Calculations on a rock-salt BaS(110) slab (Fm-3m) (11.2 Å thin film) with PBE+D3(BJ) (remark: doubtful: it includes the strain energy of another functional's geometry) yield a surface energy of 0.85 J/m2.
Calculations on a monoclinic SiO2(100) slab (P21) (4.4 Å thin film) with DFT (PBEsol) (remark: doubtful: it includes the strain energy of another functional's geometry) yield a surface energy of 0.56 J/m2. As measured, SiO2 (phase not stated) has a mean surface energy of 0.3 J/m².
Calculations on a V2AlC MAX phase(10-10) slab (P63/mmc) (10.1 Å thin film) with DFT (PBE) yield a surface energy of 3.06 J/m2.
With DFT (PBE), we obtain for a rhombohedral SnHfGe2(11-20) slab (R3m) (4.3 Å thin film) (remark: doubtful: the cells may differ in a second way, such as a distortion that only some of them made, so their differences needn't come from the stated change) a surface energy of 0.50 J/m2.